Calculated properties

GGA-PBEsol gives a neutral vacancy on the O sublattice (V_O) (next to 1 Si and 2 Sn) in Sn₂SiGeO₈ in Immm, #71 (calculated in a cell of 24 atoms) a mean outward shift of the defect site's first shell of neighbours of -0.065 Å and a largest shift of a host atom of 0.185 Å.
GGA-PBEsol predicts that Sb substituting for Si (next to 4 Ge) in Ge3Si2C in P3m1 (1 in 8) has a lattice constant a of 3.758 Å, a lattice constant c of 9.212 Å, a mean distance from the doped site to its 4 nearest neighbours of 2.562 Å and a change in volume per atom of 3.014 %.
GGA-PBEsol gives a neutral O interstitial in WMoN2 in P3m1 (32-atom cell) a density of states within about 0.4 eV of the Fermi level of 0.341 states/eV per atom.
DFT-LDA predicts that a free-standing 2D crystal of In₂SbI in P6₃mc, #186 (thickness of 2 layers) (remark: doubtful) has an ionization potential of 4.65 eV.
GGA-PBE predicts that Hf6Al2CN in C2/m has a volume of 17.1 Å³/atom.
r²SCAN+D3(BJ) predicts that substitutional Si on the P site (Si_P) in InAlPSb in Pmm2, #25 (site fraction 1/8) has a theoretical widest gap near the Fermi level of 0.409 eV and a theoretical gap between filled and empty levels of 0.000 eV.
PET-OMat-S+D3(BJ) (machine-learned potential) gives substitutional Br on the S site (Br_S) (next to 3 Cd and 3 Zn) in MgCdZnS₃ in P3m1, #156 (site fraction 1/12) a substitution energy of 0.20 eV.
r²SCAN predicts that Sn₃Ge₃Se₂STe₃ in Cm, #8 has a formation energy of -0.21 eV/atom.